- Ni3Si (Pm-3m), point defect Cr_Si, 1 in 8: DFT (PBEsol) substitution energy 2.40 eV
- CdSnS2 (P4/mmm), point defect In_Sn, 1 in 8: rVV10 substitution energy 0.00 eV
- ZrTi4N2 (R-3m), point defect W_Ti (site 2 of 2), 1 in 16: OFR2 (remark: doubtful: it includes the strain energy of another functional's geometry) substitution energy 1.72 eV
- Zr2TaSiC4 (P3m1), Ga substituting for Si, 1 in 4: PET-OMAD-S (machine-learned potential) substitution energy 0.51 eV